First-principles data

[MGGAC] HfRhAs (Pnma), (001) surface, 11.3 Å film: D(E) averaged from about 0.2 eV below to about 0.2 eV above EF = 0.350 states/eV per atom
[HSE06 hybrid DFT] LaScNi₂Si₂ (lanthanum scandium nickel silicide) (No. 164), (112̄0) slab, 6.2 Å thick film: D(E) averaged from about 0.2 eV below to about 0.2 eV above EF = 0.406 states/eV per atom
[r2SCAN+SOC] SrYGa₄ intermetallic (No. 119), (100) slab, 4.2 Å thick film: D(E) averaged from about 0.2 eV below to about 0.2 eV above EF = 0.679 states/eV per atom
[GGA-PBEsol] Fe₁₀Si (iron silicide) (No. 12), (100) slab, 14.9 Å thick film: D(E) averaged from about 0.2 eV below to about 0.2 eV above EF = 0.956 states/eV per atom, spin polarisation in the vicinity of the Fermi level = 2.17 %, largest atomic spin magnetic moment = 2.855 μ_B
[r2SCAN+D3(BJ)-ATM] Nb₃W₃Mo₂ intermetallic (No. 71), (010) slab, 9.0 Å thick film: D(E) averaged from about 0.2 eV below to about 0.2 eV above EF = 0.655 states/eV per atom
[HSE06 hybrid DFT] FeAu₄ intermetallic, (101) thin film, film thickness ~8 Å, {551}-oriented with respect to the parent cubic axes: D(E) averaged from about 0.2 eV below to about 0.2 eV above EF = 0.282 states/eV per atom, spin polarisation in the vicinity of the Fermi level = -13.71 %, largest atomic spin magnetic moment = 3.465 μ_B
[SCAN+rVV10] HfTi₃P₂ (hafnium titanium phosphide) (No. 107), (100) slab, 5.4 Å thick film: D(E) averaged from about 0.2 eV below to about 0.2 eV above EF = 1.298 states/eV per atom
[HISS+SOC] BaMgAgGe₂ (barium magnesium silver germanide) (No. 119), (100) slab, 6.8 Å thick film: D(E) averaged from about 0.2 eV below to about 0.2 eV above EF = 0.384 states/eV per atom
[GGA-PBEsol] LaGa2Al4 (Cmmm), (100) surface, 10.6 Å film: D(E) averaged from about 0.2 eV below to about 0.2 eV above EF = 0.457 states/eV per atom
[r2SCAN+SOC] Ba₂InTe₄ (barium indium telluride) (No. 11), (100) slab, 7.8 Å thick film: D(E) averaged from about 0.2 eV below to about 0.2 eV above EF = 0.105 states/eV per atom
[HISS] HfPdAu₂ intermetallic (No. 59), (001) slab, 5.0 Å thick film: D(E) averaged from about 0.2 eV below to about 0.2 eV above EF = 0.398 states/eV per atom
[DFT-LDA] Ag₃Cu₂ intermetallic (No. 139), (110) slab, 7.9 Å thick film: D(E) averaged from about 0.2 eV below to about 0.2 eV above EF = 0.272 states/eV per atom
[GGA-PBEsol] HfZr₂TiN₄ (hafnium zirconium titanium nitride) (No. 12): D(E) averaged from about 0.2 eV below to about 0.2 eV above EF = 0.357 states/eV per atom, shear modulus (VRH average) = 162.1 GPa, Young's modulus (Voigt–Reuss–Hill average) = 405.9 GPa, Poisson's ratio from the Hill-averaged bulk and shear moduli = 0.252, isotropic aggregate VP = 7.504 km s⁻¹, transverse acoustic velocity vT in polycrystalline form = 4.322 km s⁻¹
[GGA-PBEsol] IrRh₂Ni₂Al₅ intermetallic (No. 123), (110) slab, 8.3 Å thick film: D(E) averaged from about 0.2 eV below to about 0.2 eV above EF = 0.454 states/eV per atom
[r2SCAN meta-GGA] Ag2CuAl2 (R-3m), (10-11) surface, 9.9 Å film: D(E) averaged from about 0.2 eV below to about 0.2 eV above EF = 0.307 states/eV per atom
[HSE06 hybrid DFT] ScIrAl₂ intermetallic (No. 63), (001) slab, 14.0 Å thick film: D(E) averaged from about 0.2 eV below to about 0.2 eV above EF = 0.412 states/eV per atom
[BEEF-vdW] YTe₂ (yttrium telluride), (100) thin film, ca. 11 Å thick, outermost tellurium exchanged for selenium (remark: doubtful): D(E) averaged from about 0.2 eV below to about 0.2 eV above EF = 0.394 states/eV per atom
[GGA-PBEsol] Au₄In₂Sb (gold indium antimonide) (No. 166), (112̄0) slab, 9.0 Å thick film: D(E) averaged from about 0.2 eV below to about 0.2 eV above EF = 0.350 states/eV per atom
[optPBE-vdW] LaIrAl intermetallic (No. 62), (010) slab, 4.2 Å thick film: D(E) averaged from about 0.2 eV below to about 0.2 eV above EF = 0.724 states/eV per atom
[HSE06 hybrid DFT] Y₃ScIn₄ intermetallic (No. 123), (110) slab, 12.9 Å thick film: D(E) averaged from about 0.2 eV below to about 0.2 eV above EF = 0.536 states/eV per atom
[DFT-LDA] Mg₄Pd₂GaAl intermetallic (No. 187), (112̄0) slab, 10.9 Å thick film: D(E) averaged from about 0.2 eV below to about 0.2 eV above EF = 0.512 states/eV per atom
[PBEsol+SOC] (100)-oriented CeRuSiH surface (No. 129), 8.3 Å thick film: D(E) averaged from about 0.2 eV below to about 0.2 eV above EF = 1.702 states/eV per atom, largest atomic spin magnetic moment = 0.268 μ_B, maximum absolute m_orb over all atomic sites = 0.206 μ_B
[r2SCAN meta-GGA] LaYNiCu intermetallic (No. 216), (110) slab, 9.8 Å thick film: D(E) averaged from about 0.2 eV below to about 0.2 eV above EF = 0.802 states/eV per atom
[GGA-PBEsol] CrRh2Te4 (C2/m), (110) surface, 7.5 Å film: D(E) averaged from about 0.2 eV below to about 0.2 eV above EF = 0.538 states/eV per atom, spin polarisation in the vicinity of the Fermi level = 9.69 %, largest atomic spin magnetic moment = 2.948 μ_B